Calculated properties

- Li2TeS3 [P2_1/c, no. 14]: r2SCAN+rVV10 density 3.28 g/cm³, energy above competing phases -55 meV/atom, cohesive energy 3.29 eV/atom
- intermetallic Ir2Sn3 [P6_3/mmc, no. 194]: DFT (r2SCAN) density 11.92 g/cm³, energy above competing phases 21 meV/atom, cohesive energy 5.07 eV/atom, states at Fermi level 0.32 per eV per atom
- zirconium iron phosphide Zr26FeP27 [Fm-3m, no. 225]: DFT (r2SCAN) density 5.44 g/cm³, energy above competing phases 65 meV/atom, cohesive energy 5.97 eV/atom, states at Fermi level 0.45 per eV per atom
- gold indium silicide Au5InSi [P4/mmm, no. 123]: DFT (r2SCAN) density 14.75 g/cm³, energy above competing phases 27 meV/atom, cohesive energy 3.52 eV/atom, states at Fermi level 0.29 per eV per atom
- Sn4Te3S [P2/c, no. 13]: r2SCAN+rVV10 density 6.05 g/cm³, energy above competing phases 47 meV/atom, cohesive energy 3.35 eV/atom
- PbZn16Si16Sb31 [C2, no. 5]: HSEsol density 5.28 g/cm³, energy above competing phases 61 meV/atom
- WBaTeO5F2 [P2_1/c, no. 14]: DFT (r2SCAN) density 6.17 g/cm³, energy above competing phases -13 meV/atom, cohesive energy 5.34 eV/atom
- orthorhombic CrGdO3: DFT (r2SCAN) density 7.67 g/cm³, energy above competing phases -76 meV/atom, cohesive energy 6.36 eV/atom; vs observed: density 7.662 g/cm³ (perovskite, from unit-cell volume)
- AlSbO3 [R3m, no. 160]: DFT (LDA) density 6.00 g/cm³, energy above competing phases 82 meV/atom
- intermetallic Y2PdGa [P2_1/m, no. 11]: DFT (r2SCAN) density 6.37 g/cm³, energy above competing phases 45 meV/atom, cohesive energy 4.59 eV/atom, states at Fermi level 0.62 per eV per atom
- NaLa2Se3 [P-3m1]: r2SCAN+rVV10 density 5.32 g/cm³, energy above competing phases 22 meV/atom, cohesive energy 5.04 eV/atom, states at Fermi level 0.30 per eV per atom
- V4Sr7Te12O41 [P-1, no. 2]: DFT (r2SCAN) density 4.88 g/cm³, energy above competing phases -4 meV/atom, cohesive energy 4.73 eV/atom